Calculated properties

delafossite CuGaO2 (R-3m)
functional: TM
enthalpy of formation: -1.4 eV/atom

tetragonal Y2RuNi (No. 123), Ta replacing Y, 1 in 16
functional: HSE
D(E) averaged from about 0.4 eV below to about 0.4 eV above EF: 0.392 states/eV per atom

hexagonal TaMoSi (No. 189), (10-10) surface, 11.9 Å film
functional: HSE
theoretical band-gap energy: 0.0 eV

trigonal LaRuSbO6 (No. 149)
functional: GGA-PBEsol
cell volume per atom: 14 Å^3/atom

orthorhombic MnFe2Ga3 (No. 65), Co replacing Fe, 1 in 12
functional: r²SCAN
D(E) averaged from about 0.4 eV below to about 0.4 eV above EF: 0.391 states/eV per atom
spin polarization near the Fermi level: 3.45 %
total spin moment ms of the cell: 0.571 μ_B
maximum local spin moment: 3.369 μ_B

Zr2Se3Te, neutral Zr vacancy (next to 5 Se and 1 Te) in a sheet, 24-atom cell, from the pure elements
functional: HSE
remark: doubtful: it includes the strain energy of another functional's geometry
defect formation energy: 6.0 eV

Cu5Pd3Sn3 (Cm)
functional: HSE
cell volume per atom: 15 Å^3/atom

tetragonal K2LiAgSe2 (No. 115)
functional: PET-MAD-S 1.6 (machine-learned potential)
Debye temperature ΘD from the average sound velocity: 223.1 K

Ta5Nb2, thin film exposing the (101) face, about 10 Å thick ({710} on the underlying cubic axes), with W for the outermost Ta
functional: TM
D(E) averaged from about 0.2 eV below to about 0.2 eV above EF: 1.038 states/eV per atom

Cu3In (P63/mmc), (0001) surface, 10.7 Å film
functional: r2SCAN+D3(BJ)
E_vac − EF: 4.7 eV

tetragonal LaIrAuGa2 (No. 129)
functional: vdW-DF-C09
D(E) averaged from about 0.2 eV below to about 0.2 eV above EF: 0.703 states/eV per atom

NiBi2F8, neutral vacant Bi site in a sheet, 33-atom cell
functional: r²SCAN
remark: doubtful
electron affinity (EA): 8.0 eV

cubic LuF3 (No. 221), neutral vacant Lu site, 32-atom cell
functional: N12
total spin moment ms of the cell: 3 μ_B
maximum local spin moment: 0.450 μ_B

tetragonal V5RuGa2 (No. 115), neutral O interstitial defect, 32-atom cell
functional: r²SCAN
D(E) averaged from about 0.4 eV below to about 0.4 eV above EF: 0.816 states/eV per atom

YAu2 (I4/mmm), Zn substituting for Au, 1 in 18
functional: r2SCAN+D3(BJ)+SOC
remark: doubtful: it includes the strain energy of another functional's geometry
energy of substitution: 0.9 eV

tetragonal Cr4Rh4Ni5 (No. 87)
functional: r²SCAN
D(E) averaged from about 0.4 eV below to about 0.4 eV above EF: 1.196 states/eV per atom